PBEsol+U+SOC gives La6InSe8 (space group Fm-3m, cubic) a mean density of states in a window of roughly ±0.4 eV centred on EF of 0.411 states/eV per atom.
DFT-PBEsol predicts that Li2AgAsI6 (space group R-3, rhombohedral) has an atomic volume of 30.3 Å³ per atom.
BLYP gives NaBiPb2O6 (space group P4mm, tetragonal) (remark: doubtful: it includes the strain energy of another functional's geometry) an E_f of -0.91 eV atom⁻¹.
DFT-PBEsol gives TaMnIr2 (space group Pmmm) (+0.75% biaxial strain in the (001) plane) (remark: not the ground state) an atomic volume of 14.3 Å³ per atom.
DFT-PBEsol predicts that Lu5TiZn6 (space group Immm, orthorhombic) has a net spin moment of 0.06 μB/atom.
DFT-PBEsol predicts that CaAg6Si2 (space group P4/mmm, tetragonal) (remark: doubtful) has a G_VRH of 37.05 GPa, a polycrystalline Young's modulus (Hill) of 98.96 GPa, an elastic stiffness c12 of 54.10 GPa, an elastic stiffness c33 of 143.9 GPa, a Poisson's ratio (Hill) of 0.336 and an aggregate compressional wave velocity VP of 4.426 km s⁻¹.
GAM predicts that LaMoN3 (space group P21/m, monoclinic) (+2% (001) biaxial strain, out-of-plane dimension fixed) has a conduction-band effective mass of 1.42 m_e.
rVV10 gives C28Cl14O6 (space group P21/c, monoclinic) a mean radius of the first coordination shell around the chlorine site of 1.726 Å.